Simulation summary

When a Ga atom (neighbours O at 1.86, 1.91, 2.02 and 2.05 Å; H at 1.72 Å; nearest metal Zn at 2.63 Å; 1.72 Å from the defect) at an O vacancy holding one H (charge +1; as H on metal; the missing O was bonded to 1 Ga and 3 Zn; nearest metals Ga at 1.9 Å, Zn at 2.1 Å, Zn at 2.7 Å, Zn at 3.3 Å and Zn at 3.4 Å) in low-density amorphous InGaZnO4 (5.53 g/cm³) is calculated with DFT (r2SCAN) (remark: not checked against measurements; a learned potential made the glass; without the cell's charged background, about 0.2 eV higher per unit of positive charge; with the core hole its sign may differ), the Ga 1s XPS binding energy shift (initial-state approximation) referenced to the mean of all Ga sites in the defect-free film is 0.48 eV and the initial-state gallium 1s core-electron binding energy minus that of the same atom without the defect is 0.32 eV.